Simulation summary

DFT-HSE06 gives V_O near the a-HfO2/a-InGaZn4O7 interface (interface 1, depth 1.8 Å into a-InGaZn4O7, CN(Ga) = 1, CN(In) = 1, CN(Zn) = 2) (remark: one site in one model; shallow levels aren't counted; a lower structure may be missing) a stable charge state q for any EF in the a-InGaZn4O7 gap of 2 e.

HISS gives an O vacancy with added 2 F near the interface of amorphous Al2O3 on amorphous InGaZn4O7 (0.1 Å into the amorphous Al2O3 from interface 1) (remark: one site in one model; shallow levels aren't counted) a stable charge state q for any EF in the a-InGaZn4O7 gap of 0.00 e.